## γ-magnesium hydride (Pbcn), under uniaxial strain of -0.8% in the [010] direction
r2SCAN results
calculated direct gap Eg,dir: 4.351 eV